First-principles data

At the HSE06//r2SCAN+rVV10 level, SrO-terminated tetragonal SrTiO3(001), hydroxylated and reconstructed, with bridging OH (two Sr each) and lattice OH, and F in place of 5.0 OH per nm² (1.21 nm² surface cell) shows an Ev of the slab's upper half relative to E_vac of -6.97 eV and a LUMO energy of the top half of the slab with respect to the vacuum level of -3.22 eV.